Calculated properties

crystal	symmetry	theory	result	expt.
Sr₂Al₃O₆	I4̄3m	hybrid DFT (HSE06)	calculated least direct gap 1.38 eV; density 2.91 g/cm³; energy above competing phases 14 meV/atom	-
LiZnGaGeP₂S₂	P4̄	hybrid DFT (HSE06)	calculated least direct gap 2.17 eV; density 3.52 g/cm³; energy above competing phases 28 meV/atom	-
Hg2SnSe4	P212121	hybrid DFT (HSE06)	calculated least direct gap 0.93 eV	-
chalcopyrite cadmium germanium phosphide	-	hybrid DFT (HSE06)	calculated least direct gap 1.68 eV; calculated band gap with spin-orbit coupling 1.67 eV; density 4.56 g/cm³; energy above competing phases -13 meV/atom	band gap = 1.72 eV (chalcopyrite, 298 K, direct), band gap = 1.8 eV (0 K), density = 4.48 g/cm³ (chalcopyrite)
ordered In₀.₅Al₀.₅Te	I4/mcm	hybrid DFT (HSE06)	calculated least direct gap 0.26 eV; calculated band gap with spin-orbit coupling 0.18 eV	-
antiperovskite Ca₃SnO	Pm3̄m	hybrid DFT (HSE06)	calculated least direct gap 0.37 eV	-
In₂GaAsSe₃	P3m1	HSE06+D3	calculated least direct gap 1.40 eV; calculated band gap with spin-orbit coupling 1.24 eV; density 5.79 g/cm³; energy above competing phases 1 meV/atom	-
hexagonal molybdenum disilicide	-	hybrid DFT (HSE06)	calculated least direct gap 1.11 eV	-
Al₂Si₄O₁₀(O₂)	P1̄	hybrid DFT (HSE06)	calculated least direct gap 5.73 eV	-
Tl₂PtAs₄Se₈	P1̄	hybrid DFT (HSE06)	calculated least direct gap 1.70 eV; calculated band gap with spin-orbit coupling 1.39 eV	-
Hf₄O₅N₂	I4cm	hybrid DFT (HSE06)	calculated least direct gap 4.13 eV	-
Be₂PH	P2₁/m	r2SCAN+rVV10	calculated least direct gap 2.48 eV	-
ordered NaInSb₃.₅As₀.₅	P2₁/m	HSEsol	calculated least direct gap 0.69 eV; density 5.42 g/cm³; energy above competing phases 24 meV/atom	-
ThTeSe2	P21/m	hybrid DFT (HSE06)	calculated least direct gap 1.12 eV; calculated band gap with spin-orbit coupling 0.97 eV	-
BaB₂Se₆	Cmce	hybrid DFT (HSE06)	calculated least direct gap 2.63 eV	-
Tl2HgS2	P-1	DFT (r2SCAN)	calculated least direct gap 1.40 eV	-